{"compound": "PtSSb", "space_group": "Pca2₁, no. 29", "method": "DFT (r2SCAN)", "V/N [A^3/atom]": 20.9}
{"compound": "AgRuBrCl6", "space_group": "P1", "method": "r²SCAN+rVV10 shifted to the HSE06 gap", "n(0)": 2.54, "ε_inf": 6.46, "static electronic birefringence": 0.500, "birefringence (λ = 589 nm)": 1.783, "direct-transition absorption onset at α = 1 × 10⁴ cm⁻¹ [eV]": 1.34, "theoretical offset of the absorption onset above the band gap [eV]": 0.11}
{"compound": "In₅O₁₂Y₃", "space_group": "Ia-3d, no. 230", "method": "DFT (r2SCAN)", "B_0 [GPa]": 141}
{"compound": "BaS₄Sb₂", "space_group": "Cc, no. 9", "method": "r²SCAN+rVV10 shifted to the HSE06 gap", "n(0)": 2.74, "ε_inf": 7.51, "index of refraction n for 589 nm light": 3.05, "static electronic birefringence": 0.088, "birefringence (λ = 589 nm)": 0.169, "direct-transition absorption onset at α = 1 × 10⁴ cm⁻¹ [eV]": 2.57}
{"compound": "BaMg3In9", "space_group": "C2/m", "method": "DFT (r2SCAN)", "mean Bader atomic volume of barium [Å^3]": 29.5, "mean Bader atomic volume of magnesium [Å^3]": 8.3, "mean Bader atomic volume of indium [Å^3]": 31.8}
{"compound": "Ag₂RhY₃", "space_group": "P-3m1, no. 164", "method": "DFT (r2SCAN)", "unscreened free-carrier plasma energy ħω_p [eV]": 5.08, "lowest-energy plasmon [eV]": 11.71, "plasmonic FOM (−Re ε/Im ε) at 633 nm": 0.45, "solar absorptance α_s (opaque) [%]": 41, "visible transmittance T_vis at a film thickness of 10 nm [%]": 46, "energy width ΔE of the hyperbolic window [eV]": 0.00}
{"compound": "RbCd(NO2)3", "space_group": "R3", "method": "r²SCAN with spin–orbit coupling", "valence-band spin splitting Δ_v [meV]": 0.00, "linear-in-k valence-band spin-splitting parameter [eV Å]": 0.08, "CB spin splitting [meV]": 1}
{"compound": "As₃Ba₆O₂", "space_group": "I4/mmm, no. 139", "method": "r²SCAN+rVV10", "mean Bader atomic volume of barium [Å^3]": 28.6, "mean Bader atomic volume of arsenic [Å^3]": 48.2, "mean Bader atomic volume of oxygen [Å^3]": 17.6}
{"compound": "ordered In₁.₇₅Ga₀.₂₅Sn", "space_group": "C2/m, no. 12", "method": "DFT (r2SCAN)", "CIELAB lightness L*": 93, "CIE 1976 a* coordinate": 0.00, "CIELAB yellow-blue coordinate b*": 0.00, "chroma (C*_ab)": 0.00}
{"compound": "Ca₂Ga₅Rh₃", "space_group": "Ibam, no. 72", "method": "DFT (r2SCAN)", "R(450 nm) [%]": 47, "R(550 nm) [%]": 53, "R(633 nm) [%]": 57, "R(650 nm) [%]": 57}
{"compound": "Ga₃Ge₂La₃Zn", "space_group": "P-62m, no. 189", "method": "DFT (r2SCAN)", "number of electrons in occupied 4p states per Ge atom": 2.7, "occupied Ge 4p band centre relative to E_F [eV]": -2.18}
{"compound": "FeMg₂O₆Ru", "space_group": "R3, no. 146", "method": "r²SCAN+U", "total magnetic moment per atom [μB per atom]": 0.20}